- gas-phase reaction GeMe3(iPr-amd) → GeMe3 + iPr-amd, iPr-amd: N,N'-diisopropylacetamidinato: r2SCAN-D4//PBE0-D3(BJ) (remark: not checked against measurements) bond dissociation enthalpy (BDE) at 298 K 288.9 kJ mol⁻¹